DFT results

Formula; Symmetry; Case; Method; Remark; Result
Au₂CaSr₃P₂; Cm, #8; -; PET-OMat-S (machine-learned potential); -; formation energy -0.89 eV per atom
ZrS₂I₂; C2/m, #12; 2D slab, 4 layers; HISS+SOC; -; theoretical smallest direct gap 2.548 eV
ordered LaSe₀.₇₅S₁.₂₅; P1, #1; -; DFT-HSE06; -; volume 24.1 Å³ per atom
Cu₂SiS₃; Cmc2₁, #36; Ga at the Cu position (Ga_Cu), 1 in 12; DFT (LDA); doubtful: it includes the strain energy of another functional's geometry; substitution energy 1.47 eV
LaYRuPd; F-43m; Co substituting for Ru, 1 in 8; r²SCAN+rVV10; -; substitution energy 0.80 eV
Y₄CNS₂; P2/m, #10; -; r²SCAN+D3(BJ); -; volume 18.1 Å³ per atom
Be₂LiNaAs₂; P3̄m1, #164; neutral Be self-interstitial (Beᵢ), 54-atom cell, from the pure elements; rMS-RPBEl; doubtful: it includes the strain energy of another functional's geometry; formation energy 2.92 eV
CuTiGeSi; P4/nmm, #129; (100) surface, 3.6 Å film; CHGNet 0.3.0 (machine-learned potential); -; surface energy 0.80 J/m²